Calculated properties

CrPt2Al in P4/mmm, neutral Al vacancy, 32-atom cell, from the pure elements
functional: r²SCAN+rVV10
defect formation energy: 2.8 eV

Pd₄Ag₂Cu₃ in C2/m, #12, v_{Ag} (q = 0) defect, supercell size: 36 atoms, reference: pure elements
functional: PET-OMAD-S (machine-learned potential)
defect formation energy: 1.4 eV

SrMg₆Al₂ in P4/mmm, #123, Sr_{Mg} (q = 0) defect (site 1 of 3), supercell size: 72 atoms, reference: pure elements
functional: AM05
remark: doubtful: it includes the strain energy of another functional's geometry
defect formation energy: 0.7 eV

Ta3VN4 in P-6m2, neutral Ta-on-V antisite, 32-atom cell, from the pure elements
functional: optB86b-vdW
remark: doubtful: it includes the strain energy of another functional's geometry
defect formation energy: -0.2 eV